## TiAuAl in P63/mmc
DFT (PBEsol) results
density of states within about 0.2 eV of the Fermi level: 0.907 states/eV per atom

## Ru3Ir(100) surface in Pmmn, slab thickness = 6.4 Å
DFT-LDA results
remark: doubtful: it includes the strain energy of another functional's geometry
surface energy: 3.32 J/m2

## Pd8SbSe2 in C2/m
vdW-DF2 results
density of states within about 0.4 eV of the Fermi level: 0.533 states/eV per atom

## PbSnS2, slab model of the (10-10) surface, slab thickness ca. 8 Å, Miller indices {211} in the underlying cubic lattice, Zn substitution at the outermost Pb positions
DFT (r2SCAN) results
electron affinity: 4.10 eV

## ordered BiSbSe1.5Te1.5, neutral bismuth-on-tellurium antisite defect (Bi_Te) (3-fold site) in a sheet, 20-atom simulation cell, with respect to the elemental phases
DFT (PBEsol) results
formation energy: 1.12 eV

## In3Se2(100) surface in Fdd2, slab thickness = 12.1 Å
DFT (r2SCAN) results
electron affinity: 4.61 eV

## orthorhombic TiNiSi in Pnma, neutral nickel-on-titanium antisite defect (Ni_Ti), 24-atom supercell
hybrid DFT (HSE06) results
density of states within about 0.4 eV of the Fermi level: 0.382 states/eV per atom

## delta-Al3Ni2 in P-3m1, (11-20) surface, 8.0 Å film
EAM (force field) results
surface energy: 1.59 J/m2

## ZnCo11Al6Si12 in P31m
DFT-LDA results
density of states within about 0.4 eV of the Fermi level: 0.254 states/eV per atom

## NaMoCl6 in R-3, neutral vacancy on the sodium sublattice (V_Na), 32-atom simulation cell, with respect to the elemental phases
MS-B86bl results
remark: doubtful: it includes the strain energy of another functional's geometry
formation energy: 3.00 eV

## double perovskite Ba2LaIrO6 in R-3
DFT (r2SCAN) results
density of states within about 0.4 eV of the Fermi level: 0.297 states/eV per atom
spin polarisation near the Fermi level: -92.73 %
largest spin moment on one atom: 1.003 μB

## RbTlAu2I4 in I222
DFT (r2SCAN) results
formation energy: -0.78 eV/atom

## RhPd3As8 in R-3, substitutional indium on the palladium site (In_Pd), 1/6 substitution
DFT (r2SCAN) results
substitution energy: 1.36 eV

## Pa3P4 in I-43d, substitutional arsenic on the phosphorus site (As_P), 1/16 substitution
DFT (r2SCAN) results
substitution energy: 0.38 eV

## BaMg2As2 in I4/mmm, neutral interstitial lithium atom (Li_i), 45-atom supercell
OFR2 results
calculated widest gap near the Fermi level: 0.790 eV
calculated gap between filled and empty levels: 0.000 eV

## Ta2TiO6 in P42/mnm, neutral Ti vacancy, 36-atom cell, from the pure elements
DFT (r2SCAN) results
formation energy: 1.74 eV

## TiCoNiCu(110) surface in P4mm, slab thickness = 6.3 Å
DFT (r2SCAN) results
remark: doubtful
work function: 4.69 eV

## cesium hexachlorozirconate(110) surface in Fm-3m, slab thickness = 14.6 Å
hybrid DFT (HSE06) results
electron affinity: 3.08 eV

## ordered In0.8Ga0.2Te in Immm
DFT (r2SCAN) results
volume: 29.3 Å³/atom

## AuCuF6 in R-3
DFT (PBEsol) results
lowest optical phonon at the zone centre (negative if imaginary): 78.79 cm⁻¹

## Nb2WSi6 in C222, Al substituting for Si (next to 2 Nb, 9 Si and 3 W), 2.08% Al
DFT (r2SCAN) results
lattice constant a: 4.722 Å
lattice constant b: 8.251 Å
lattice constant c: 6.541 Å
mean distance from the doped site to its 14 nearest neighbours: 2.829 Å
change in volume per atom: 0.252 %

## AgCuO2(001) surface in P21/c, slab thickness = 4.8 Å
DFT-LDA results
remark: doubtful: it includes the strain energy of another functional's geometry
surface energy: 0.93 J/m2

## NaDySe2 in R-3m
DFT (r2SCAN) results
volume: 25.7 Å³/atom

## Li2MgNi3H9 in P-3m1
hybrid DFT (HSE06) results
remark: doubtful: it includes the strain energy of another functional's geometry
formation energy: -0.26 eV/atom